Compound & Space group & Case & Theory & Remark & Result \\
\hline
Hf$_2$STe$_3$ & P$\bar{3}$m1 & - & r2SCAN+D3(BJ) & - & density 7.347 g/cc; mean NN distance 2.740 Å; lattice parameter a 7.726 Å; cell parameter along the c axis 6.749 Å; average distance d$_{avg}$ from S to the 3 nearest atoms 2.565 Å \\
InAu$_3$ & Pm$\bar{3}$m & - & r2SCAN & - & lattice parameter a 4.191 Å \\
PrMnSi & P4/nmm & - & PBEsol & - & magnetic moment per atom 1.3 μB/atom \\
Ni$_5$Ir$_4$(110) & I4/mmm & film 22.0 angstroms in thickness & r2SCAN+rVV10 & - & work function Φ 5.3 eV \\
Sr3PtIn3Sn2 & P31m & neutral In vacancy, 27-atom cell & r2SCAN+rVV10 & - & DOS near E$_F$ (about ±0.4 eV) 0.450 states/eV per atom \\
AlGa$_4$In$_3$N$_8$ & P3m1 & $\mathrm{V_{Ga}}$ (q = 0) defect (site 4 of 4), calculated in a cell of 48 atoms & PBEsol & doubtful: the moment doesn't fit the electron count, so bands are partly filled on this k-mesh & calculated electronic gap between occupied and empty levels 0.000 eV \\
Ga6Al15Si2P19 & P1 & far pair & r2SCAN & doubtful: the reference from which the result counts may be unsound & pair interaction energy (negative = attractive) -0.266 eV \\
GaIn$_3$P$_2$As$_2$ & P$\bar{4}$m2 & $\mathrm{Ga_{As}}$ (q = 0) defect (site 3 of 3), calculated in a cell of 32 atoms & HSE06 & doubtful: a hybrid seldom loses a moment, so this one has probably kept a false state from its start & calculated electronic gap between occupied and empty levels 0.000 eV; total spin moment per cell 0.000 Bohr magnetons; maximum local spin moment 0.000 Bohr magnetons \\
BaPdN & P42/mmc & Cl substituting for N, 1 in 8 & r2SCAN & - & cell parameter along the c axis 8.219 Å; average bond length at the dopant site (2 nearest neighbors) 2.240 Å; relative change in volume per atom 4.603 % \\
Cu$_4$Ag$_2$Pt(11$\bar{2}$0) & R3m & film 5.4 angstroms in thickness & PBEsol & - & work function Φ 4.6 eV \\
Sn$_3$Zr$_2$S$_5$Se$_5$ & P3m1 & $\mathrm{Cl_{S}}$ defect (site 3 of 5), 1 out of 15 & r2SCAN+D3(BJ) & - & lattice parameter a 3.740 Å; cell parameter along the c axis 30.32 Å; average bond length at the dopant site (3 nearest neighbors) 2.757 Å; relative change in volume per atom 0.069 % \\
SnAl$_5$CaBa$_4$ & P$\bar{6}$m2 & $\mathrm{V_{Al}}$ (q = 0) defect (3-fold site), calculated in a cell of 33 atoms & HSE06 & doubtful: the average over energy may be far from the value at the Fermi level itself, and can even change the other way & DOS near E$_F$ (about ±0.4 eV) 0.250 states/eV per atom \\
Ta2Fe3Co & P63/mmc & - & EAM (force field) & - & elastic stiffness c44 74.54 GPa; ν (Hill average) 0.330; isotropic aggregate V$_P$ 5.071 km s⁻¹; transverse elastic wave velocity in the polycrystal 2.552 km s⁻¹; Debye temperature (elastic) 362.1 K \\
NbS (niobium(II) sulfide) & P$\bar{3}$m1 & $\mathrm{Li_{Nb}}$ defect, 1 out of 18 & PBEsol & - & DOS near E$_F$ (about ±0.4 eV) 0.556 states/eV per atom \\
Mo$_3$Ti$_3$Ge$_2$Si(10$\bar{1}$0) & P$\bar{6}$2m & film 12.0 angstroms in thickness & LDA & - & work function Φ 4.4 eV \\
Ag$_2$SrSiSSe$_3$ & P1 & $\mathrm{V_{Se}}$ (q = 0) defect (site 3 of 3), 32-atom supercell, referenced to the pure elements & PBEsol & - & defect formation energy 1.8 eV \\
Pt$_3$Co$_6$NbTi$_2$ & Pm & $\mathrm{Fe_{Pt}}$ defect (next to 8 Co, 2 Nb and 2 Ti), 1 out of 6 & r2SCAN+rVV10 & doubtful: it includes the strain energy of another functional's geometry & ΔE$_{sub}$ 0.0 eV \\
TaLaSr$_2$O$_6$ & P2$_1$/c & $\mathrm{Sc_{La}}$ defect, 1 out of 4 & HSE06 & doubtful: it includes the strain energy of another functional's geometry & ΔE$_{sub}$ -0.7 eV \\
In3Ga5P5As3 & Pmm2 & neutral As vacancy (next to 4 In), 32-atom cell, from the pure elements & MACE-MPA-0 (machine-learned potential) & - & defect formation energy 1.7 eV \\
NaAuPbTe2 & P-1 & neutral Te vacancy, 30-atom cell & r2SCAN & - & largest displacement of a host atom 1.391 Å \\
Cd$_4$SSe$_3$ & Pmm2 & $\mathrm{As_{S}}$ defect, 1 out of 4 & PBEsol & - & calculated largest energy gap near the Fermi level 0.361 eV; calculated electronic gap between occupied and empty levels 0.000 eV \\
In$_4$Ag & I4/m & - & HSE06 & doubtful: it includes the strain energy of another functional's geometry & ΔH$_f$ 0.0 eV atom⁻¹ \\
AuAgIn & I4mm & (110) surface, 10.1 Å film & r2SCAN & - & work function Φ 4.5 eV \\
CrTi$_3$Zr$_2$N$_6$ & C2/m & - & r2SCAN & - & DOS near E$_F$ (about ±0.4 eV) 0.369 states/eV per atom; degree of spin polarisation around E$_F$ -9.52 %; maximum local spin moment 2.428 Bohr magnetons \\